First-principles data

1. C-type yttrium sesquioxide, Sb_Y, Wyckoff 8a site, 6-fold coordinated by O, mean neighbour distance 2.28 Å: r²SCAN with HSE06 band edges zero phonon line (electron capture at charge +1) 2.92 eV, relaxation energy (electron capture at charge +1) 1.19 eV, mean phonon energy (electron capture at charge +1) 55 meV, lower bound on the Huang Rhys factor (electron capture at charge +1) 21.6, classical barrier to nonradiative capture (electron capture at charge +1) 0.62 eV, emission width at 300 K (electron capture at charge +1) 0.68 eV
2. t-HfO2 (100) slab in vacuum (P42/nmc, 6 cation layers), indices in the a, b, c = 3.6, 3.6, 5.2 Å setting, adsorbate-free: r²SCAN+rVV10 (remark: not checked against measurements; the film left that phase as it relaxed, and what it became depends on the search) mean bond length in cation layer 1 (counted from the surface, mean of both faces) 2.101 Å, mean bond length in cation layer 2 (counted from the surface, mean of both faces) 2.124 Å, mean bond length in cation layer 3 (counted from the surface, mean of both faces) 2.110 Å
3. the gas-phase dissociation RuH2(PF3)2 → RuH2(PF3) + PF3: r²SCAN-D4//ωB97X-D3(BJ) (remark: not checked against measurements) bond dissociation energy at 0 K 1.77 eV
4. copper dialuminide (I4/mcm), V_Al–P complex: PBEsol on rescaled r²SCAN geometries (remark: not checked against measurements) log10 of the vacancies per host atom needed to trap half of the P (100 °C) -29.0, log10 of the vacancies per host atom needed to trap half of the P (400 °C) -16.2, log10 of the vacancies per host atom needed to trap half of the P (800 °C) -10.3